Simulation summary

Compound, Space group, Case, Method, Traction (at a rigid opening of 0.15 Å) [GPa], Traction (at a rigid opening of 0.3 Å) [GPa], Traction (at a rigid opening of 0.45 Å) [GPa], Traction (at a rigid opening of 0.6 Å) [GPa], Traction (at a rigid opening of 0.8 Å) [GPa], Traction (at a rigid opening of 1.05 Å) [GPa]
Cu, "Fm-3m, #225", "decohesion between adjacent (311) planes, interlayer spacing 1.08 Å at the cleavage plane", r²SCAN, 12.5, 19.2, 22.1, 22.8, 21.7, 18.8